Calculated properties

Calculations on the removal of one surface atom as RhO2(g) on O-covered Rh(100) at a coverage of 10.5 O atoms/nm², starting from the clean surface (lateral cell area of 1.15 nm²) with RPBE//r2SCAN+rVV10 (remark: not checked against measurements; a rebuilt layer, which a real surface needn't reach; an upper bound; r2SCAN+rVV10's magnetism here may be an artefact) yield a removal energy (at the easiest site found, with any ligands taken from the surface) of 3.85 eV.

Calculations on the removal of one surface atom as H2O(g) on fluorinated α-Al2O3(0001) with 15.3×10¹⁴ bridging F/cm², after adsorbing 4.4×10¹⁴ HF/cm² (lateral cell area of 1.37 nm²) with RPBE//r2SCAN+rVV10 (remark: not checked against measurements; a rebuilt layer, which a real surface needn't reach; an upper bound) yield a removal energy (at the easiest site found, with any ligands taken from the surface) of 0.85 eV.

Calculations on the removal of one surface atom as AlO(g) on initially bare RuAl(110), after adsorbing 23.9 O per nm² (1.00 nm² cell) with rev-vdW-DF2//r2SCAN+rVV10 (remark: not checked against measurements; a rebuilt layer, which a real surface needn't reach; an upper bound; r2SCAN+rVV10's magnetism here may be an artefact) yield a removal energy (at the easiest site found, with any ligands taken from the surface) of 6.92 eV.

With r2SCAN+rVV10, we obtain for the removal of one surface atom as AlF3(g) on AlN(10-10), with one NH2 on each top Al and one H on each top N, after replacing 4.3 NH2 per nm² by F (lateral cell area of 0.93 nm²) (remark: not checked against measurements; an upper bound) a removal energy (at the easiest site found, with any ligands taken from the surface) of 7.81 eV.

Calculations on the removal of one surface atom as PtCl(g) on initially bare Pt(111), after adsorbing 7.5 Cl per nm² (0.80 nm² cell) with r2SCAN+rVV10 (remark: not checked against measurements; an upper bound) yield a removal energy (at the easiest site found, with any ligands taken from the surface) of 5.52 eV.

Calculations on the removal of one surface atom as H2O(g) on initially bare anatase TiO2(101), after adsorbing 3.4 HCl per nm² (1.16 nm² cell) with rev-vdW-DF2//r2SCAN+rVV10 (remark: not checked against measurements; an upper bound) yield a removal energy (at the easiest site found, with any ligands taken from the surface) of 1.23 eV.

Calculations on the removal of one surface atom as GeH(g) on Si0.5Ge0.5(100)-(2×1), with one H on each dimer atom (1.23 nm² cell) with r2SCAN+rVV10 (remark: not checked against measurements; an upper bound; one random arrangement of the alloy) yield a removal energy (at the easiest site found, with any ligands taken from the surface) of 5.93 eV.

Calculations on the removal of one surface atom as ZnF2(g) on wurtzite-type ZnO(0001) after fluorination to 5.6 bridge-bonded F nm⁻² and subsequent adsorption of 3.7 HF nm⁻² (lateral cell area of 1.08 nm²) with RPBE//r2SCAN+rVV10 (remark: not checked against measurements; a rebuilt layer, which a real surface needn't reach; an upper bound; the polar slab has an unscreened field) yield a removal energy (at the easiest site found, with any ligands taken from the surface) of 2.36 eV.

With HSE06//r2SCAN+rVV10, we obtain for the removal of one surface atom as SiF4(g) on (101) surface of α-cristobalite SiO2 at an initial F coverage of 4.9 nm⁻² and an added HF coverage of 4.9 nm⁻² (lateral cell area of 1.63 nm²) (remark: not checked against measurements; a rebuilt layer, which a real surface needn't reach; an upper bound) a removal energy (at the easiest site found, with any ligands taken from the surface) of 1.93 eV.

With r2SCAN+rVV10, we obtain for the removal of one surface atom as CoH(g) on initially bare CoSi2(111), ending in a Si-Co-Si trilayer, after adsorbing 24.6 H per nm² (lateral cell area of 1.10 nm²) (remark: not checked against measurements; a rebuilt layer, which a real surface needn't reach; an upper bound) a removal energy (at the easiest site found, with any ligands taken from the surface) of 4.57 eV.

With r2SCAN+rVV10, we obtain for the removal of one surface atom as SiBr2(g) on partially Br-substituted Si(100)-(2×1):H (one H per dimer atom, 1.7 H nm⁻² exchanged for Br) (lateral cell area of 1.18 nm²) (remark: not checked against measurements; an upper bound) a removal energy (at the easiest site found, with any ligands taken from the surface) of 5.93 eV.

Calculations on the removal of one surface atom as AlBr2(g) on Br-covered Al(111) at a coverage of 10.9 Br atoms/nm², starting from the clean surface (lateral cell area of 0.83 nm²) with rev-vdW-DF2//r2SCAN+rVV10 (remark: not checked against measurements; a rebuilt layer, which a real surface needn't reach; an upper bound) yield a removal energy (at the easiest site found, with any ligands taken from the surface) of 2.15 eV.

With HSE06//r2SCAN+rVV10, we obtain for the removal of one surface atom as HfF4(g) on amorphous HfO2 with a starting OH coverage of 6.7 nm⁻² and an adsorbed HF loading of 6.7 nm⁻² (lateral cell area of 1.20 nm²) (remark: not checked against measurements; a rebuilt layer, which a real surface needn't reach; an upper bound; one patch of a glass that a learned potential made) a removal energy (at the easiest site found, with any ligands taken from the surface) of 4.98 eV.

Calculations on the removal of one surface atom as Cu(g) on initially bare Cu(110), after adsorbing 11.2 I per nm² (0.72 nm² cell) with RPBE//r2SCAN+rVV10 (remark: not checked against measurements; a rebuilt layer, which a real surface needn't reach; an upper bound; r2SCAN+rVV10's magnetism here may be an artefact) yield a removal energy (at the easiest site found, with any ligands taken from the surface) of 3.49 eV.

Calculations on the removal of one surface atom as H2O(g) on initially bare MgO(100), after adsorbing 8.5 HCl per nm² (1.41 nm² cell) with rev-vdW-DF2//r2SCAN+rVV10 (remark: not checked against measurements; a rebuilt layer, which a real surface needn't reach; an upper bound) yield a removal energy (at the easiest site found, with any ligands taken from the surface) of 2.02 eV.

Calculations on the removal of one surface atom as Ni(g) on initially clean NiAl(110) after adsorption of 13.0 Br atoms per nm² (lateral cell area of 0.92 nm²) with RPBE//r2SCAN+rVV10 (remark: not checked against measurements; a rebuilt layer, which a real surface needn't reach; an upper bound) yield a removal energy (at the easiest site found, with any ligands taken from the surface) of 4.57 eV.

With rev-vdW-DF2//r2SCAN+rVV10, we obtain for the removal of one surface atom as SiF(g) on 4H-SiC(0001), with one H on each top Si atom, after adsorbing 1.0 HF per nm² (lateral cell area of 0.98 nm²) (remark: not checked against measurements; a rebuilt layer, which a real surface needn't reach; an upper bound; on the hexagonally stacked one of this polytype's two terraces) a removal energy (at the easiest site found, with any ligands taken from the surface) of 9.35 eV.

With r2SCAN+rVV10, we obtain for the removal of one surface atom as TiF4(g) on initially bare TiN(100), after replacing 5.6 N per nm² by 3 F each (0.71 nm² cell) (remark: not checked against measurements; a rebuilt layer, which a real surface needn't reach; an upper bound) a removal energy (at the easiest site found, with any ligands taken from the surface) of 2.83 eV.

With rev-vdW-DF2//r2SCAN+rVV10, we obtain for the removal of one surface atom as InCl3(g) on (111) surface of cubic bixbyite In2O3, initially clean, following adsorption of 5.1 HCl nm⁻² (lateral cell area of 1.78 nm²) (remark: not checked against measurements; a rebuilt layer, which a real surface needn't reach; an upper bound) a removal energy (at the easiest site found, with any ligands taken from the surface) of 3.64 eV.

Calculations on the removal of one surface atom as PF3(g) on initially bare InP(110), after adsorbing 2.7 F per nm² (1.47 nm² cell) with r2SCAN+rVV10 (remark: not checked against measurements; a rebuilt layer, which a real surface needn't reach; an upper bound) yield a removal energy (at the easiest site found, with any ligands taken from the surface) of 1.71 eV.

Calculations on the removal of one surface atom as H2O(g) on hydroxylated β-Ga2O3(010), with 5.8 terminal OH and 5.8 bridging OH per nm², after adsorbing 0.7 HCl per nm² (1.37 nm² cell) with HSE06//r2SCAN+rVV10 (remark: not checked against measurements; an upper bound) yield a removal energy (at the easiest site found, with any ligands taken from the surface) of 0.62 eV.

Calculations on the removal of one surface atom as AsCl3(g) on initially clean GaAs(110) after adsorption of 3.0 Cl atoms per nm² (lateral cell area of 1.35 nm²) with RPBE//r2SCAN+rVV10 (remark: not checked against measurements; a rebuilt layer, which a real surface needn't reach; an upper bound) yield a removal energy (at the easiest site found, with any ligands taken from the surface) of 3.31 eV.

With RPBE//r2SCAN+rVV10, we obtain for the removal of one surface atom as AgBr(g) on Br-covered Ag(100) at a coverage of 12.0 Br atoms/nm², starting from the clean surface (lateral cell area of 1.33 nm²) (remark: not checked against measurements; a rebuilt layer, which a real surface needn't reach; an upper bound) a removal energy (at the easiest site found, with any ligands taken from the surface) of 1.21 eV.

With rev-vdW-DF2//r2SCAN+rVV10, we obtain for the removal of one surface atom as Pd(g) on H-covered Pd(111) at a coverage of 15.3 H atoms/nm², starting from the clean surface (lateral cell area of 0.79 nm²) (remark: not checked against measurements; an upper bound; its electronic state is in doubt; r2SCAN+rVV10's magnetism here may be an artefact) a removal energy (at the easiest site found, with any ligands taken from the surface) of 5.16 eV.